Computed values

According to r²SCAN+rVV10, a shorted metal-insulator-metal capacitor with RuAl(110) electrodes and a wurtzite AlN(0001) dielectric (8 cation planes thick, CsCl-type RuAl strained to fit the film, abrupt single-domain model, polarized from bottom to top, with one N moved from the film's outermost layer into the electrode at the bottom interface, one per 83 Å², neutral cell, planes counted from the interface that the polarization points away from) (remark: not checked against measurements; the electrode is strained by up to 6.2%) has a local cation–anion polar displacement normal to the interface at cation plane 1 of 0.56 angstrom, a local cation–anion polar displacement normal to the interface at cation plane 2 of 0.59 angstrom, a local cation–anion polar displacement normal to the interface at cation plane 3 of 0.59 angstrom, a local cation–anion polar displacement normal to the interface at cation plane 4 of 0.59 angstrom, a local cation–anion polar displacement normal to the interface at cation plane 5 of 0.59 angstrom and a local cation–anion polar displacement normal to the interface at cation plane 6 of 0.59 angstrom.